First-principles data

Al7 In1 N8 [Cm], interstitial silicon atom (Si_i), ordered alloy | r2SCAN with HSE06 band edges (remark: a lower state may be missing; a charge may not be stable) | lower limit of the stable charge states -2 e
zirconia (ZrO2) [Pca2_1], copper incorporated on the zirconium sublattice (Cu_Zr) | r2SCAN with HSE06 band edges (remark: this method missed its lab check) | lower limit of the stable charge states -3 e